Computed values

formula	system	functional	remark	result
a-InGaZnO (In:Ga:Zn = 1:1:2)	10 O atoms (those within 4 Å of the defect) at interstitial H (charge -1; as H on metal; nearest metals Zn at 1.7 Å, In at 2.0 Å, In at 2.8 Å, Zn at 3.1 Å and Ga at 3.4 Å)	DFT-r2SCAN	not checked against measurements; a learned potential made the glass; usually not the lowest form at this charge; without the cell's charged background, about 0.2 eV higher per unit of positive charge	mean O 1s binding energy shift in the initial-state approximation, relative to the same atoms without the defect -0.15 eV
amorphous Ga-Zn oxide (Ga:Zn = 1:1)	90 O atoms, defect-free, quenched sample 4	DFT-r2SCAN	not checked against measurements; a learned potential made the glass	average initial-state O 1s binding energy shift of the 31 atoms bonded to 2 Ga and 1 Zn, relative to the average over all O atoms -0.08 eV; average initial-state O 1s binding energy shift of the 17 atoms bonded to 2 Ga and 2 Zn, relative to the average over all O atoms 0.35 eV; mean initial-state O 1s BE shift of the 6 atoms with 3 Ga nearest neighbors (vs. the overall O mean) 0.30 eV; average initial-state O 1s binding energy shift of the 3 atoms bonded to 3 Ga and 1 Zn, relative to the average over all O atoms 0.12 eV; average initial-state O 1s binding energy shift of the 17 atoms bonded to 1 Ga and 2 Zn, relative to the average over all O atoms -0.36 eV; average initial-state O 1s binding energy shift of the 12 atoms bonded to 1 Ga and 3 Zn, relative to the average over all O atoms 0.17 eV